Q: What does GGA-PBEsol give for RuAl (CsCl structure) Σ3 (111)[1-10] STGB containing Ru substituted for Al (solute coverage of 1.62 nm⁻²) (remark: not checked against measurements)?
A: The E_seg at the most stable site vs. the same site type in bulk RuAl (negative if bound) is -0.65 eV.